{"formula": "Ga_Te defect in a free-standing 2H-MoTe2 monolayer", "xc": "hybrid DFT (HSE06)", "remark": "such sites, shapes and spins missed their lab check", "separation between the Ga atom and its closest neighbour, Mo, for q = +1 [Å]": 2.45, "Bader net charge on gallium in charge state +1 [e]": 0.19, "overall spin moment when the charge is 0 [μ_B]": 1, "separation between the Ga atom and its closest neighbour, Mo, for q = 0 [Å]": 2.50, "Bader net charge on gallium in charge state 0 [e]": 0.20, "overall spin moment when the charge is -1 [μ_B]": 0.0}